DFT results

r2SCAN+rVV10 run on Ta_W+V_S defect complex in free-standing 2H-WS2 single layer (remark: a lower bound, as the guest's own compounds aren't counted; not checked against measurements) finished: formation energy when neutral (W-rich, with Ta from bcc Ta) = 1.19 eV, formation energy when neutral (S-rich, with Ta from bcc Ta) = -0.08 eV
rev-vdW-DF2 run on Se-site NO substitutional in a freestanding trigonal-prismatic (2H) WSe2 monolayer (remark: not checked against measurements) finished: formation energy when neutral (from N2 gas, O2 gas and solid Se) = 0.64 eV
r2SCAN+rVV10 run on substitutional defect Pt_Se in an unsupported 2H-MoSe2 sheet one monolayer thick (remark: a lower bound, as the guest's own compounds aren't counted; not checked against measurements) finished: formation energy when neutral (Mo-rich, with Pt from fcc Pt) = 1.99 eV, formation energy when neutral (Se-rich, with Pt from fcc Pt) = 3.01 eV
rev-vdW-DF2 run on vacancy of S beside a vacancy of S in the same plane in free-standing monolayer MoSSe (Janus 2H) (remark: the same atoms are lower as another defect; not checked against measurements) finished: formation energy when neutral (from α-S) = 6.07 eV
r2SCAN+rVV10 run on substitutional defect Sn_Mo in an unsupported 2H-MoS2 sheet one monolayer thick (remark: a lower bound, as the guest's own compounds aren't counted; not checked against measurements) finished: formation energy when neutral (Mo-rich, with Sn from α-Sn) = 5.26 eV, formation energy when neutral (S-rich, with Sn from α-Sn) = 2.49 eV
r2SCAN+rVV10 run on Cl on S's site in free-standing monolayer 1T-SnS2 (remark: depends on the cell's size; a lower bound, as the guest's own compounds aren't counted; not checked against measurements) finished: formation energy when neutral (Sn-rich, with Cl from Cl2 gas) = -1.00 eV, formation energy when neutral (S-rich, with Cl from Cl2 gas) = -0.31 eV
HSE run on N_Se in free-standing monolayer 1T-SnSe2 (remark: not checked against measurements) finished: formation energy when neutral (from N2 gas and solid Se) = 3.05 eV
HSE run on Sb on Se's site in free-standing monolayer InSe (remark: a lower bound, as the guest's own compounds aren't counted; not checked against measurements) finished: formation energy when neutral (In-rich, with Sb from solid Sb) = 0.92 eV, formation energy when neutral (Se-rich, with Sb from solid Sb) = 2.21 eV
rev-vdW-DF2 run on BiOCl (monolayer, free-standing), defect: V_Bi (remark: the same atoms are lower as another defect; its spin or shape changed in this method; not checked against measurements) finished: formation energy when neutral (from solid Bi) = 6.81 eV
r2SCAN+rVV10 run on H_S in free-standing monolayer 1T-HfS2 (remark: depends on the cell's size; not checked against measurements) finished: formation energy when neutral (from H2 gas and α-S) = 2.77 eV
rev-vdW-DF2 run on C adatom on free-standing monolayer phosphorene (remark: the same atoms are lower as another defect; not checked against measurements) finished: formation energy when neutral (from graphite) = 2.96 eV
rev-vdW-DF2 run on Hf_Zr in free-standing monolayer 1T-ZrSe2 (remark: a lower bound, as the guest's own compounds aren't counted; not checked against measurements) finished: formation energy when neutral (Zr-rich, with Hf from hcp Hf) = 0.07 eV, formation energy when neutral (Se-rich, with Hf from hcp Hf) = -3.82 eV
rev-vdW-DF2 run on S_Pt in free-standing monolayer 1T-PtS2 (remark: not checked against measurements) finished: formation energy when neutral (from α-S and fcc Pt) = 2.30 eV, formation energy when neutral (Pt-rich) = 2.79 eV, formation energy when neutral (S-rich) = 1.30 eV
rev-vdW-DF2 run on Ti_Mo+V_Te defect complex in free-standing 2H-MoTe2 single layer (remark: not checked against measurements) finished: formation energy when neutral (from hcp Ti, bcc Mo and solid Te) = 1.71 eV
rev-vdW-DF2 run on (O2)_S in free-standing monolayer GaS (remark: not checked against measurements) finished: formation energy when neutral (from O2 gas and α-S) = -3.86 eV
HSE run on Cd_B defect in a freestanding h-BN monolayer (remark: depends on the cell's size; not checked against measurements) finished: formation energy when neutral (from hcp Cd and α-B) = 8.72 eV
rev-vdW-DF2 run on adatom of Au on free-standing pentagonal monolayer PdSe2 (remark: depends on the cell's size; not checked against measurements) finished: formation energy when neutral (from fcc Au) = 1.64 eV
r2SCAN+rVV10 run on F-for-Se substitution in a freestanding monolayer of GaSe (remark: a lower bound, as the guest's own compounds aren't counted; not checked against measurements) finished: formation energy when neutral (Ga-rich, with F from F2 gas) = -2.15 eV, formation energy when neutral (Se-rich, with F from F2 gas) = -0.89 eV
r2SCAN+rVV10 run on an adatom of Cl on free-standing monolayer arsenene (buckled honeycomb) (remark: not checked against measurements) finished: formation energy when neutral (from Cl2 gas) = -0.32 eV
rev-vdW-DF2 run on C_Se in free-standing monolayer 1T-HfSe2 (remark: depends on the cell's size; a carrier spreads over the cell; not checked against measurements) finished: formation energy when neutral (from graphite and solid Se) = 3.70 eV
HSE run on Zr_S in free-standing monolayer 1T-ZrS2 (remark: depends on the cell's size; the same atoms are lower as another defect; not checked against measurements) finished: formation energy when neutral (from hcp Zr and α-S) = 4.27 eV, formation energy when neutral (Zr-rich) = 1.62 eV, formation energy when neutral (S-rich) = 9.56 eV
r2SCAN+rVV10 run on Ge on Se's site in free-standing monolayer 1T-PtSe2 (remark: a lower bound, as the guest's own compounds aren't counted; not checked against measurements) finished: formation energy when neutral (Pt-rich, with Ge from diamond-structure Ge) = 0.77 eV, formation energy when neutral (Se-rich, with Ge from diamond-structure Ge) = 1.30 eV